ZrIn2CaO6 (R32, #155) | r2SCAN (remark: doubtful) | reciprocal of the direction-averaged inverse hole effective mass: 1.469 m_e
Ti2PbSrO6 (P4/mmm, #123) | PBEsol (remark: doubtful) | reciprocal of the direction-averaged inverse hole effective mass: 1.389 m_e